r2SCAN+SOC run on chalcopyrite zinc tin nitride, (110) slab, thickness t = 5.0 Å finished: surface energy = 1.73 J/m2
GGA-PBEsol run on Sc4Ag2InAl (R-3m) finished: density of states within about 0.4 eV of the Fermi level = 0.862 states/eV per atom
SevenNet-0 (machine-learned potential) run on ordered CuIn0.25Ga0.25Al0.5S2 (#38) finished: bulk modulus = 71 GPa
r²SCAN run on MgZr2Pd9 (P4/mmm), neutral Mg-on-Pd antisite (site 2 of 4), 24-atom cell, from the pure elements finished: formation energy = 0.47 eV